{"formula": "TiRu₃O₈", "sg": "P2/m", "case": "Ti_Ru× center (site 2 of 2), 48-atom supercell, elemental reference states", "xc": "r2SCAN", "defect formation enthalpy ΔHf [eV]": -5.53}
{"formula": "ScVAu4", "sg": "P4/mmm", "case": "Zn substituting for Au (next to 5 Au, 4 Sc and 1 V), 1 in 16", "xc": "r2SCAN", "unit-cell edge length a [Å]": 3.475, "lattice parameter c [Å]": 8.612, "average of the 10 shortest interatomic distances from the doping site [Å]": 2.833, "relative change in volume per atom [%]": -0.645}
{"formula": "Sb₂S₃", "sg": "P1̄", "case": "ultrathin sheet, 2L", "xc": "HSE06+D3", "EA [eV]": 3.09}
{"formula": "HfSnPtSe₆", "case": "Hf_Sn× center in a sheet, 36-atom supercell, elemental reference states", "xc": "HSE06", "defect formation enthalpy ΔHf [eV]": -3.41}
{"formula": "PbCd₂Hg₂Se₅", "sg": "P1", "case": "V_Cd× center (site 2 of 2), 30-atom supercell, elemental reference states", "xc": "PET-MAD-S 1.6 (machine-learned potential)", "defect formation enthalpy ΔHf [eV]": 2.50}
{"formula": "Mg₄CdTe₅", "sg": "R3m", "case": "(112̄0) slab, 9.1 Å thin film", "xc": "SCAN", "EA [eV]": 3.30}
{"formula": "HfFeP", "sg": "Pnma", "case": "S substituting for P, 1 in 8", "xc": "r2SCAN", "unit-cell edge length a [Å]": 6.215, "b [Å]": 3.702, "lattice parameter c [Å]": 6.972, "average of the 9 shortest interatomic distances from the doping site [Å]": 2.498, "relative change in volume per atom [%]": -0.397}
{"formula": "BaIrIn2", "sg": "R3m", "xc": "PBEsol", "density of states within about 0.4 eV of the Fermi energy [states/eV per atom]": 0.560}
{"formula": "ScAgZn₂", "sg": "Fm3̄m", "case": "V_Ag× center, 32-atom supercell, elemental reference states", "xc": "r²SCAN-L", "remark": "doubtful: it includes the strain energy of another functional's geometry", "defect formation enthalpy ΔHf [eV]": 1.63}
{"formula": "AgCu₆", "sg": "Immm", "case": "(100) slab, 3.9 Å thin film", "xc": "PBEsol", "density of states within about 0.2 eV of the Fermi energy [states/eV per atom]": 0.307}
{"formula": "Sc₃Pt₂Al", "sg": "Immm", "xc": "PBEsol", "volume per atom [A^3/atom]": 18.5}
{"formula": "Zr₃Rh₂AuAl₃", "sg": "P6̄2m", "case": "Au_Zr× center, supercell of 27 atoms", "xc": "r2SCAN", "average outward displacement of the defect's nearest neighbors [Å]": -0.063, "maximum change in position of a host atom [Å]": 0.463}